First-principles data

CsKPdH2 [I4mm, No. 107] was studied in TPSS (remark: doubtful: it includes the strain energy of another functional's geometry), where its enthalpy of formation equals -0.16 eV per atom.

Within DFT (PBEsol), Mg4Ag3 [I4/mmm, No. 139] is found to have an enthalpy of formation of -0.22 eV per atom.

Within DFT (PBEsol), Ag2AlBSe4 [I-4, No. 82] is found to have an enthalpy of formation of -0.31 eV per atom.

Zr3Pd2NiAl3 [P-62m, No. 189] was studied in hybrid DFT (HSE06) (remark: doubtful: it includes the strain energy of another functional's geometry), where its enthalpy of formation equals -0.84 eV per atom.

ordered YAgZr0.5Ti0.5S4 [C2/m, No. 12] was studied in vdW-DF (remark: doubtful: it includes the strain energy of another functional's geometry), where its enthalpy of formation equals -1.58 eV per atom.

HfCoPt2 [I4/mmm, No. 139] was studied in PET-OMat-S (machine-learned potential), where its enthalpy of formation equals -0.76 eV per atom.

Within AM05, SrLa2Cu6 [P6/mmm] (remark: doubtful: it includes the strain energy of another functional's geometry) is found to have an enthalpy of formation of -0.07 eV per atom.

Cs2SnCl2I2 [I4/mmm, No. 139] was studied in DFT (r2SCAN), where its enthalpy of formation equals -1.63 eV per atom.

VHf2Se4S2 [C2/m] was studied in rVV10, where its enthalpy of formation equals -1.15 eV per atom.

Within r²SCAN+D3(BJ), ordered Ti0.25Hf0.75Se2 [P2/m, No. 10] is found to have an enthalpy of formation of -1.49 eV per atom.

As measured, BaAl2O4 (P63) has a formation enthalpy of -2327.6 kJ/mol (298 K). Within WC, BaAl2O4 [P21/m] (remark: doubtful: it includes the strain energy of another functional's geometry) is found to have an enthalpy of formation of -2.97 eV per atom.

Within rVV10, strontium dithionate (SrS2O6) [R3, No. 146] is found to have an enthalpy of formation of -1.80 eV per atom.

Within TM, Ta2CoNi5Al4 [I4/mmm, No. 139] (remark: doubtful: it includes the strain energy of another functional's geometry) is found to have an enthalpy of formation of -0.48 eV per atom.

Within r²SCAN+D3(BJ)-ATM, ordered Cd0.4Hg0.2Zn0.4S [Cm, No. 8] is found to have an enthalpy of formation of -0.79 eV per atom.

Ti2Al3 [I4/mmm, No. 139] was studied in PET-OMAD-S (machine-learned potential), where its enthalpy of formation equals -0.16 eV per atom.

Within DFT (PBEsol), IrAsTe [Pca21, No. 29] (remark: doubtful: two programs disagree under PBEsol) is found to have an enthalpy of formation of -0.46 eV per atom.